Computed values

[PBEsol] (2×1) reconstruction of clean Si(001), band of the antisymmetric deformation of SiH3 bonded to C (mixed with the umbrella of SiH3 bonded to C; 2 modes per cell) at the reacting site after the step SiH4(g) → SiH3* + H* (at the two atoms of one dimer (bare Si and bare C)), 2.4 nm² cell (remark: another conformer than in r2SCAN+rVV10; the product may have lower forms): intensity-weighted harmonic frequency ΣI_iω_i/ΣI_i = 883 cm-1
[HSE06 band edges on the r2SCAN+rVV10 line-up] a shorted capacitor of polar (Pca21) HfO2 (111) between Ag(111) electrodes, 6 cation planes thick, fcc Ag strained to fit the film, abrupt single-domain model, polarization counted from cubic fluorite (remark: this method missed its lab check; the electrode is strained by up to 7.0%; an electrode reconstructed): n-type SBH (polarization away from the interface) = 2.32 eV, φBn at the interface where P points from the film into the electrode = 1.74 eV, hole Schottky barrier height with polarization pointing away from the interface = 3.78 eV, hole Schottky barrier height with polarization pointing toward the interface = 4.36 eV
[HSE06] an N vacancy near the interface of pseudomorphic Al0.5Ga0.5N on GaN(0001), 1.5 Å into the Al0.5Ga0.5N from interface 2, the N face, (000-1), of GaN against Al0.5Ga0.5N, at a site bonded to 2 Al + 2 Ga (remark: one site in one model; a metastable level; this method missed its lab check): +3/+2 trap level above the GaN valence band edge = 0.49 eV, energy from the +3/+2 defect transition level up to the GaN CBM = 2.72 eV, +3/+2 trap level above the Al₀.₅Ga₀.₅N valence band edge = 0.86 eV, energy from the +3/+2 defect transition level up to the Al₀.₅Ga₀.₅N CBM = 3.29 eV, +2/+1 trap level above the GaN valence band edge = 0.39 eV, energy from the +2/+1 defect transition level up to the GaN CBM = 2.83 eV
[HSE06-D3(BJ)//r2SCAN+rVV10] FeF₃(01-12) (5-fold-coordinated site), reaction Fe* + F* + SiBr4(g) → FeBr* + SiFBr3(g) at a top Fe atom (originally bonded to 5 F), 1.33 nm² cell (remark: not checked against measurements; a state may be metastable): energy change on ligand uptake = -0.60 eV
[r2SCAN+rVV10] N₂H₄/aminated m-HfO₂(001) (3.8 μ-NH₂ and 3.8 μ-OH per nm²), coverage 0.95 per nm², intact (remark: not checked against measurements; the surface is metastable, as it has a lower form): electronic adsorption energy ΔE_ads, exothermic negative = -1.20 eV
[r2SCAN+rVV10] a free-standing (001) film of 5 cation layers cut from θ (C2/m) Al2O3, indexed on a 11.8 × 2.9 × 5.6 Å cell, bare (remark: not checked against measurements): magnitude of the relative cation–anion displacement along the surface normal in the middle of the slab = 0.008 Å
[r2SCAN] non-crystalline In-Ga oxide of metal composition In:Ga = 2:1, O atom (bonded to 3 In and 1 Ga at 1.97 to 2.31 Å), defect-free, quenched sample 5 (remark: such values missed their lab check; a learned potential made the glass): ¹⁷O quadrupole coupling C_Q (eQV_zz/h) = 3.67 MHz, ηQ = 0.36
[rev-vdW-DF2] CH₃CH₂CH₂CH₃ adsorbed on the Al-terminated Ni₂Al₃(10-11) surface: longest intra-adsorbate C-C bond length = 1.53 Å
[HSE06 ΔSCF] SiO₂ on (11-20) 4H-SiC, O atom (bonded to 2 Si at 1.62 to 1.65 Å with an angle of 118°; 4.5 Å from the defect's centre; 0.5 Å into the amorphous SiO2 from the interface) at an O vacancy (charge 0; 1.7 Å into the amorphous SiO2 from the interface) in a stack (remark: atoms' shifts narrowly missed their lab check; one small model of the interface): O 1s CLS vs. mean BE inside defect-free a-SiO₂ = -0.73 eV
[DD-PBE0 on HSE06 geometries] baddeleyite (ZrO₂), nitrogen on the oxygen site adjacent to nitrogen on the oxygen site, charge +2, spin 1, on the O site with 3 Zr at a mean 2.09 Å and the O site with 3 Zr at a mean 2.09 Å, about C1 symmetry, nucleus: Zr with 5 O at 2.03 to 2.17 Å and 2 N at 2.23 to 2.38 Å, 2.23 Å from the atom with the most spin (remark: the ground state is unsure; the isotropic part is numerically unsure by about 3 MHz; the isotropic part lacks core polarization): ⁹¹Zr isotropic hyperfine coupling constant = 13.6 MHz
[HSE06 at r2SCAN's lattice] rhombohedral LaAlO3 (space group R-3c), N on O's site, charge +3, C1 symmetry, local vibrational mode: the 2nd highest of 3 found about its light atoms (remark: its lab check passed, but had no case like this): harmonic vibrational wavenumber = 899 cm-1
[ωB97X-D3(BJ)] protonolysis reaction SiHCl₂OH(g) + H₂O(g) → SiCl₂(OH)₂(g) + H₂(g): length of the first reactant's silicon–hydrogen bond undergoing reaction = 1.47 Å, Mayer bond order (MBO) of the reactive Si–H bond in the first reactant = 0.95, Si Hirshfeld charge (first reactant) = 0.41 e, d(H–O) of the reacting bond in the second reactant = 0.96 Å, Mayer bond order in reactant 2 of the H–O bond involved in the reaction = 1.00